Calculated properties

Y4MgZnSe8 (space group F-43m), at 2 GPa by PBE0@PBE -> calculated smallest direct gap 2.227 eV
ZrMoN2 (space group P-3m1) by LDA -> enthalpy of formation -1.27 eV atom⁻¹
Mn3SnN (space group R-3m), at 8 GPa by LDA -> mean density of states in a window of roughly ±0.4 eV centred on EF 0.933 states/eV per atom, largest local magnetic moment (spin contribution) 1.260 Bohr magnetons [expt.: Mn3SnN (T1 tetragonal (c/a > 1)) at ambient pressure: ordered moment 3.5 μB (for Mn, Mn(III) site, approximate, preliminary data, neutron diffraction)]
Cs2LiSbCl6 (space group I4/mmm) by PBE+D3 -> volume 30.3 Å³/atom
Al2 Ga1 N3 (space group P3m1), P3m1-ordered, unlike-pair fraction 17% by PBEsol -> energy difference ΔE with respect to the P63mc ordered configuration -1.077 meV atom⁻¹
Ba2 O6 Sn1 Ti1 (space group P4/mmm), biaxially strained by -3% in the (001) plane by PBE -> volume 13.4 Å³/atom
PbCdSeTe (space group R3m) by rVV10 -> volume 36.6 Å³/atom
Hg2 Te3 Zn1 (space group Imm2), biaxially strained by +1.5% in the (010) plane by LDA -> wavenumber of the lowest-lying optical phonon at the Brillouin zone centre (negative if imaginary) 25.19 cm⁻¹
Sc2 Se2 Te1, 2D slab, in the unit cell of Ga2Se2Te by HSE06 -> calculated smallest direct gap 2.036 eV
Mo1 O6 W1, 2D slab by rVV10 (remark: doubtful) -> electron affinity 7.33 eV
L10 AuCu (space group P4/mmm), +1% biaxial strain in the (001) plane by LDA -> mean density of states in a window of roughly ±0.2 eV centred on EF 0.289 states/eV per atom, mean in-plane normal stress in the tension-positive convention 1.109 GPa
In3Al3NSb5 (space group Pm) by PET-OMAD-S (machine-learned potential) -> enthalpy of formation -0.03 eV atom⁻¹
Be3 Mg3 S8 Zn2 (space group C2/m) by PBE -> calculated Eg 1.07 eV
PtNi7Ge2Si6 (space group Pm) by MACE-MPA-0 (machine-learned potential) -> modulus of rigidity (Hill average) 68.33 GPa, Hill-averaged Young's modulus 179.2 GPa, VRH Poisson's ratio 0.311, polycrystalline longitudinal sound velocity 5.803 km/s, vt (polycrystal) 3.040 km/s, Debye temperature from elastic wave velocities 431.6 K
Sb2S3 (space group C2/m) by PBE+D3(BJ) -> smallest first-neighbour distance of antimony 2.487 Å, longest Sb–X distance (X = first-shell neighbor) 2.847 Å
Ti2SiPb (space group P-6m2), -0.5% biaxial strain in the (0001) plane by PBEsol -> volume 19.1 Å³/atom